We ran r2SCAN+rVV10 on the reaction RuCpEt(CO)2 → Ru(C5H5)Et(CO)* + CO* (RuCpEt(CO)2 = dicarbonyl(cyclopentadienyl)(ethyl)ruthenium) at a full inhibitor layer of acetylacetone (enol) (bound by Hacac → C5H7O2* + ½ H2; 3.4 per nm²), less one molecule per cell, on bare TiN(100) (1.78 nm² cell) (remark: an unconfirmed saddle) and found that its Bader charge of the reacting Ti atom at the transition state is 1.86 e, its Bader charge of the reacting Ru atom at the transition state is 0.83 e and its Bader charge of the reacting C atom at the transition state is 0.82 e.

When the reaction [C8H17O3P]H* + HfCl4 → [C8H17O3P]HfCl3* + HCl at a full inhibitor layer of octylphosphonic acid (bound by OctPO3H2 → PC8H18O3* + ½ H2; 5.4 per nm²), less one molecule per cell, on bare W(110) (1.48 nm² cell, gas at 10 Pa) is calculated with transition-state theory on rev-vdW-DF2//r2SCAN+rVV10 (remark: not checked against measurements; from a constrained structure, not a true saddle; the reference layer relaxed to a lower form; the top may be a constrained point on the way into the layer; with estimated vibrations), the log10 of the rate constant of the reaction from the adsorbed state in s⁻¹ (250 °C) is -19.3.

We ran transition-state theory on ωB97M-V//r2SCAN+rVV10 on the reaction O-[C5H10F3Si]* + Hf(NMe2)4 → O-Hf(NMe2)3* + [C5H10F3Si]NMe2 (Hf(NMe2)4 = tetrakis(dimethylamido)hafnium) at a full inhibitor layer of (dimethylamino)dimethyl(3,3,3-trifluoropropyl)silane (bound by SiMe2(C2H4CF3)(NMe2) + H* → SiC5H10F3* + C2H7N; 1.7 per nm²) on amorphous HfO2 with 6.7 OH per nm² (1.19 nm² cell, gas at 10 Pa) (remark: not checked against measurements; an unconfirmed saddle; one patch of a glass that a learned potential made; other bonds change too; with estimated vibrations) and found that its log10 of the net rate per site in s⁻¹, ignoring competing reactions (150 °C) is -15.3, its log10 of the net rate per site in s⁻¹, ignoring competing reactions (250 °C) is -14.0 and its log10 of the net rate per site in s⁻¹, ignoring competing reactions (350 °C) is -13.1.

We ran ωB97M-V//r2SCAN+rVV10 on the reaction Mo(PhEt)(PhEt·H)* + H2 → MoH(PhEt)(PhEt·H)* + H* (with that H on an atom that held the fragment) on methylated amorphous SiO2 (a model of SiOCH), with 2.8 Si-CH3 and 1.4 OH per nm², carrying the product of O-H* + Mo(PhEt)2 → O-Mo(PhEt)(PhEt·H)* (1.45 nm² cell) (remark: not checked against measurements; a product has no bond to the surface, and might desorb; one patch of a glass that a learned potential made; other bonds change too; the precursor's own reaction is doubtful; the slab may have a lower form) and found that its reaction energy (from the separated reactants to the adsorbed products) is -0.22 eV.

When the reaction HfCl4 → HfCl3* + Cl* at a full inhibitor layer of aniline (bound by aniline → C6H6N* + ½ H2; 4.0 per nm²) on Ru(0001)-(2×2)-O (0.25 ML, hcp sites) (1.76 nm² cell) is calculated with r2SCAN+rVV10 (remark: not checked against measurements; an inhibitor lifts off the surface, over an unknown barrier; includes a rearrangement of the surface; the inhibitors move aside, over an unknown barrier; the top may be a constrained point on the way into the layer), the transition-state energy (relative to the separated reactants) is 0.38 eV and the shift of the transition-state energy by the inhibitor (inhibited less uninhibited surface, each at its best site) is 2.69 eV.

When the reaction AlHMe2 → AlMe2* + H* (AlHMe2 = hydridodimethylaluminium) at a full inhibitor layer of butanethiol (bound by BuSH → C4H9S* + ½ H2; 6.1 per nm²) on Cu(111) (clean surface) (1.48 nm² cell, gas at 10 Pa) is calculated with transition-state theory on rev-vdW-DF2//r2SCAN+rVV10 (remark: not checked against measurements; assumes that the H is carried off; from a constrained structure, not a true saddle; the top may be a constrained point on the way into the layer; with estimated vibrations), the log10 of the net rate per site in s⁻¹, ignoring competing reactions (150 °C) is -25.1, the log10 of the net rate per site in s⁻¹, ignoring competing reactions (250 °C) is -20.3 and the log10 of the net rate per site in s⁻¹, ignoring competing reactions (350 °C) is -16.9.

We ran r2SCAN+rVV10 on MoF6 adsorbed on a full inhibitor layer of (dimethylamino)trimethylsilane (bound by SiMe3(NMe2) → SiC5H14N* + ½ H2; 2.0 per nm²) on bare Mo(110) (1.54 nm² cell) (remark: not checked against measurements) and found that its molecular adsorption energy (negative if bound) is -2.80 eV.

When the reaction C4H9S* → C4H9* + S* at a full inhibitor layer of butanethiol (bound by BuSH → C4H9S* + H*; 3.6 per nm²) on pristine Si–Co–Si trilayer-terminated CoSi2(111) (1.10 nm² cell) is calculated with RPBE//r2SCAN+rVV10 (remark: r2SCAN+rVV10 missed its lab check on layers' densities and losses), the activation barrier is 1.36 eV.